Computed values

| Compound | Case | Method | Remark | Infrared intensity (per cell, field normal to the surface) [km/mol] |
|---|---|---|---|---|
| α-cristobalite SiO2(101) surface with 4.9 single silanol groups per nm² | band of the rock of SiH3 bonded to O (2 modes per cell) at the reacting site after the step O-H* + SiH3(NiPr2) → O-SiH3* + HNiPr2, 1.6 nm² supercell | PBEsol | not checked against measurements; another conformer than in r2SCAN+rVV10; the product may have lower forms; less sure, as it couples to atoms that were held | 11 |